First-principles data

crystal; space group; system; functional; remark; largest local magnetic moment on any atom [μB]; min. on-site moment μ_min (negative if antiparallel to μ_max) [μB]; net total of the atom-resolved magnetic moments (14-atom cell) [μB]
CoSi; P213, cubic; free-standing wire, 0.65 nm across and running along [100],, 14 atoms per repeat, as Co7Si7; RPBE on rescaled r2SCAN geometries; partly reconstructed from the ideal cut; 1.32; -0.02; 4.75